* gas-phase dissociative ionization e⁻ + tBuCl → CH3CClCH3⁺ + CH3 + 2 e⁻, parent molecule: tert-butyl chloride: r²SCAN-D4//ωB97X-D3(BJ) E_th (thermochemical, 0 K) 10.51 eV
* N–Zr pair (neutral atoms, isolated), lab energies for N on stationary Zr, classical scattering off the repulsive wall of the lowest electronic state found: scalar-relativistic r²SCAN (remark: not checked against measurements) nuclear stopping cross section at 115 eV 66.5 eV Å², nuclear stopping cross section at 346 eV 122 eV Å², nuclear stopping cross section at 1154 eV 194 eV Å², nuclear stopping cross section at 3461 eV 257 eV Å²